At the r2SCAN+U level, UMgRbBr6 (space group P-31c) shows a net magnetization of 0.10 T.
At the r2SCAN+U level, FeK2Cl2F2 (space group C2/m) shows a net magnetization of 0.32 T.
At the DFT-r2SCAN level, GaMn4Ti5 (space group P4/mmm) shows a net magnetization of 0.19 T and a spin polarisation at the Fermi level of -56 %.
At the r2SCAN+rVV10 level, Cs5Sb2Br12 (space group C2/m) shows a net magnetization of 0.012 T and a spin polarisation at the Fermi level of -32 %.
According to DFT-r2SCAN, Co9ScLa2 (space group R-3m) has a net magnetization of 0.79 T and a spin polarisation at the Fermi level of -48 %.
According to DFT-r2SCAN, Co2Fe5 (space group P-1) has a net magnetization of 2.48 T and a spin polarisation at the Fermi level of -31 %.
According to r2SCAN+rVV10, K4Ce3ThSe8 (space group R-3m) has a net magnetization of 0.090 T and a spin polarisation at the Fermi level of 81 %.
According to DFT-r2SCAN, Ir2Rh3Ni4 (space group C2/m) has a net magnetization of 0.62 T and a spin polarisation at the Fermi level of -17 %.